{"compound": "Cs2LiScAt6", "space_group": "Fm-3m", "method": "r2SCAN+rVV10", "nearest neighbours (Sc–At) [Å]": 2.97, "nearest neighbours (Li–At) [Å]": 3.02, "nearest neighbours (Cs–At) [Å]": 4.24}
{"compound": "NbVFe2", "space_group": "P4/mmm", "method": "DFT (r2SCAN)", "nearest neighbours (V–Fe) [Å]": 2.52, "nearest neighbours (Nb–Fe) [Å]": 2.70}
{"compound": "Ti6IrP2", "space_group": "P-62m", "method": "DFT (r2SCAN)", "nearest neighbours (Ti–Ir) [Å]": 2.49, "nearest neighbours (Ti–P) [Å]": 2.56}
{"compound": "Hf2CuAuGa2", "space_group": "P3m1", "method": "DFT (r2SCAN)", "nearest neighbours (Cu–Ga) [Å]": 2.49, "nearest neighbours (Au–Ga) [Å]": 2.53, "nearest neighbours (Hf–Cu) [Å]": 2.80, "nearest neighbours (Hf–Ga) [Å]": 2.83}
{"compound": "Y5Zn2", "space_group": "C2/c", "method": "DFT (r2SCAN)", "nearest neighbours (Y–Zn) [Å]": 2.85}
{"compound": "NaCuScCl6", "space_group": "C2", "method": "DFT (r2SCAN)", "nearest neighbours (Cu–Cl) [Å]": 2.32, "nearest neighbours (Sc–Cl) [Å]": 2.41, "nearest neighbours (Na–Cl) [Å]": 2.77}
{"compound": "CsKYb2P2", "space_group": "P4mm", "method": "r2SCAN+rVV10", "nearest neighbours (Yb–P) [Å]": 2.82, "nearest neighbours (Cs–P) [Å]": 3.49, "nearest neighbours (K–P) [Å]": 3.49}
{"compound": "Na2CdF4", "space_group": "Pbam", "method": "DFT (r2SCAN)", "nearest neighbours (Cd–F) [Å]": 2.20, "nearest neighbours (Na–F) [Å]": 2.27}
{"compound": "BaPd2InGa", "space_group": "P4/nmm", "method": "DFT (r2SCAN)", "nearest neighbours (Pd–Ga) [Å]": 2.59, "nearest neighbours (Pd–In) [Å]": 2.72, "nearest neighbours (Ba–Pd) [Å]": 3.46}
{"compound": "HgCr(SeO4)2", "space_group": "C2/m", "method": "DFT (r2SCAN)", "nearest neighbours (Se–O) [Å]": 1.61, "nearest neighbours (Cr–O) [Å]": 1.95, "nearest neighbours (Hg–O) [Å]": 2.76}
{"compound": "NaGa3Te5", "space_group": "R32", "method": "r2SCAN+rVV10", "nearest neighbours (Ga–Te) [Å]": 2.60, "nearest neighbours (Na–Te) [Å]": 3.21}
{"compound": "La5Si3C", "space_group": "P6_3/mcm", "method": "DFT (r2SCAN)", "nearest neighbours (La–C) [Å]": 2.64, "nearest neighbours (La–Si) [Å]": 3.21}
{"compound": "CsBaCo2Br8", "space_group": "P-1", "method": "r2SCAN+U+rVV10", "nearest neighbours (Co–Br) [Å]": 2.39, "nearest neighbours (Ba–Br) [Å]": 3.21, "nearest neighbours (Cs–Br) [Å]": 3.66}
{"compound": "KLuMnS3", "space_group": "Cmcm", "method": "DFT (r2SCAN)", "nearest neighbours (Mn–S) [Å]": 2.34, "nearest neighbours (Lu–S) [Å]": 2.70, "nearest neighbours (K–S) [Å]": 3.25}
{"compound": "RaCaFe4O8", "space_group": "P-31m", "method": "r2SCAN+U", "nearest neighbours (Fe–O) [Å]": 1.86, "nearest neighbours (Ca–O) [Å]": 2.37, "nearest neighbours (Ra–O) [Å]": 2.98}
{"compound": "Pd5B", "space_group": "P2_1/c", "method": "DFT (r2SCAN)", "nearest neighbours (Pd–B) [Å]": 2.03}